Crystal; Symmetry; Functional; Energy relative to the composition-weighted average of Ba2SrIn2As4 and Ba2SrIn2P4 in their C2/m forms [meV/atom]
monoclinic In2SrBa2As2P2; Cm, #8; DFT-HSE06; 3.724